Computed values

Within HSE06 (partly with r2SCAN force constants) + T-matrix and Boltzmann transport, a substitutional hydrogen impurity at the oxygen site in α-aluminum(III) oxide (H shifted off its lattice site (interstitial-like, adjacent vacancy), net defect charge -1, no phonon scattering by carriers, direction-averaged) (remark: the same calculation in r2SCAN missed its lab check on dopants that give free carriers; the defect's scattering is probably a little low) is found to have a lattice thermal conductivity at 300 K for a defect concentration of 1 × 10¹⁷ cm⁻³ of 37.3 W/m-K, a phonon thermal conductivity at 300 K and a defect density of 1 × 10¹⁸ cm⁻³ of 37.2 W/m-K, a 300 K lattice thermal conductivity at a defect density of 1E19 cm-3 of 35.9 W/m-K, a lattice thermal conductivity at 300 K for a defect concentration of 1 × 10²⁰ cm⁻³ of 28.5 W/m-K and a k_L (300 K, defect conc. 1e21 cm⁻³) of 14.3 W/m-K. A substitutional antimony impurity at the silicon site in beta-carborundum (defects of charge +1 at 1 × 10²⁰ cm⁻³, no scattering by free electrons or holes) was studied in HSE06 (partly with r2SCAN force constants) + T-matrix and Boltzmann transport (remark: the same calculation in r2SCAN missed its lab check on dopants that give free carriers; may not be converged in the phonon mesh; from a small supercell, whose images affect the defect strongly), where its κ_L (300 K, defect mass perturbation only) equals 212 W/m-K. Within PBEsol (partly with r2SCAN force constants) + T-matrix and Boltzmann transport, interstitial Cl in diamond cubic Si (Fd-3m) (charge +1, no free-carrier scattering, 1e20 defects/cm³) (remark: the same calculation in r2SCAN missed its lab check on dopants that give free carriers; from a small supercell, whose images affect the defect strongly; rough, as an atom is too loosely held to be harmonic) is found to have a phonon thermal conductivity at 300 K with mean free paths limited to 20 nm by boundary scattering of 12.1 W/m-K, a phonon thermal conductivity at 300 K with mean free paths limited to 100 nm by boundary scattering of 23.0 W/m-K and a phonon thermal conductivity at 300 K with mean free paths limited to 1000 nm by boundary scattering of 39.1 W/m-K. Within r2SCAN + T-matrix and Boltzmann transport, a substitutional sodium atom in C (carbon) (Fd-3m, no. 227) (charge state 0, 3 unpaired spins, defect concentration 1e20 cm⁻³) (remark: this method missed its lab check; leaves out scattering by the defect's spin or reorientation; rough, as a distortion around the defect is nearly unstable) is found to have a phonon thermal conductivity at 300 K with mean free paths limited to 20 nm by boundary scattering of 62.4 W/m-K, a phonon thermal conductivity at 300 K with mean free paths limited to 100 nm by boundary scattering of 172 W/m-K and a phonon thermal conductivity at 300 K with mean free paths limited to 1000 nm by boundary scattering of 360 W/m-K. A substitutional hafnium impurity at the gallium site in ZB gallium monoarsenide (defects of charge +1, ignoring scattering from mobile carriers) was studied in HSE06 (partly with r2SCAN force constants) + T-matrix and Boltzmann transport (remark: the same calculation in r2SCAN missed its lab check on dopants that give free carriers; the defect's scattering is probably a little low; from a small supercell, whose images affect the defect strongly), where its lattice thermal conductivity at 300 K for a defect concentration of 1 × 10¹⁷ cm⁻³ equals 46.1 W/m-K, its phonon thermal conductivity at 300 K and a defect density of 1 × 10¹⁸ cm⁻³ equals 45.0 W/m-K, its 300 K lattice thermal conductivity at a defect density of 1E19 cm-3 equals 38.6 W/m-K, its lattice thermal conductivity at 300 K for a defect concentration of 1 × 10²⁰ cm⁻³ equals 23.1 W/m-K and its k_L (300 K, defect conc. 1e21 cm⁻³) equals 8.89 W/m-K. Within HSE06 (partly with r2SCAN force constants) + T-matrix and Boltzmann transport, a substitutional molybdenum impurity at the gallium site in α-gallium sesquioxide (R-3c, no. 167) (defects of charge +3 at 1 × 10²⁰ cm⁻³, no scattering by free electrons or holes) (remark: the same calculation in r2SCAN missed its lab check on dopants that give free carriers; the defect's scattering is probably a little low; the change in the bonds probably reaches beyond the atoms calculated) is found to have a 300 K lattice thermal conductivity k_⊥c of 11.8 W/m-K and a c-axis lattice thermal conductivity κ_L at 300 K of 13.2 W/m-K. Within HSE06 (partly with r2SCAN force constants) + T-matrix and Boltzmann transport, a substitutional oxygen impurity at the arsenic site in zinc-blende indium monoarsenide (defects of charge +1, ignoring scattering from mobile carriers) (remark: the same calculation in r2SCAN missed its lab check on dopants that give free carriers; the defect's scattering is probably a little low) is found to have a lattice thermal conductivity at 300 K for a defect concentration of 1 × 10¹⁷ cm⁻³ of 27.0 W/m-K, a phonon thermal conductivity at 300 K and a defect density of 1 × 10¹⁸ cm⁻³ of 25.2 W/m-K, a 300 K lattice thermal conductivity at a defect density of 1E19 cm-3 of 18.9 W/m-K, a lattice thermal conductivity at 300 K for a defect concentration of 1 × 10²⁰ cm⁻³ of 9.85 W/m-K and a k_L (300 K, defect conc. 1e21 cm⁻³) of 4.04 W/m-K. A substitutional antimony impurity at the gallium site in ZnInGaO4 (IGZO) (R3m, no. 160) (ordered structure, neutral defects, concentration 1 × 10²⁰ cm⁻³, directionally averaged) was studied in r2SCAN + T-matrix and Boltzmann transport (remark: this method missed its lab check; the real, disordered material conducts heat much less well; rough, as an atom is too loosely held to be harmonic), where its κ_L (300 K, defect mass perturbation only) equals 23.8 W/m-K and its lattice thermal conductivity κ_L at 300 K including only the force-constant perturbation of the defect equals 14.7 W/m-K. A substitutional lanthanum impurity at the magnesium site in B1 magnesium monoxide (defects of charge +1 at 1 × 10²⁰ cm⁻³, no scattering by free electrons or holes) was studied in r2SCAN + T-matrix and Boltzmann transport (remark: this method missed its lab check on dopants that give free carriers; the defect's scattering is probably a little low), where its lattice thermal conductivity κ_L at 300 K including only the force-constant perturbation of the defect equals 37.6 W/m-K. Within HSE06 (partly with r2SCAN force constants) + T-matrix and Boltzmann transport, a substitutional gold impurity at the silicon site in zinc-blende Ge0.5Si0.5 (F-43m, no. 216) (ordered structure, -1 charge state, defect concentration 1×10²⁰ cm⁻³, electron-phonon scattering neglected) (remark: the same calculation in r2SCAN missed its lab check on dopants that give free carriers; rough, as its electronic state depends on the k-points; the real, disordered material conducts heat much less well; the force constants are rough) is found to have a κ_L (300 K, defect mass perturbation only) of 43.4 W/m-K and a lattice thermal conductivity κ_L at 300 K including only the force-constant perturbation of the defect of 34.6 W/m-K. Within HSE06 (partly with r2SCAN force constants) + T-matrix and Boltzmann transport, a substitutional fluorine impurity at the phosphorus site in zinc-blende gallium monophosphide (F-43m, no. 216) (1×10²⁰ cm⁻³ neutral defects, fluorine relaxed off-site into a vacancy–interstitial-like configuration) (remark: the same calculation in r2SCAN missed its lab check) is found to have a κ_L (300 K, defect mass perturbation only) of 110 W/m-K and a lattice thermal conductivity κ_L at 300 K including only the force-constant perturbation of the defect of 32.8 W/m-K. Within r2SCAN + T-matrix and Boltzmann transport, Zn on In's site in bixbyite In2O3 (Ia-3) (C2-symmetric In site, charge -1, no free-carrier scattering, 1e20 defects/cm³) (remark: this method missed its lab check on dopants that give free carriers) is found to have a κ_L (300 K, defect mass perturbation only) of 13.2 W/m-K.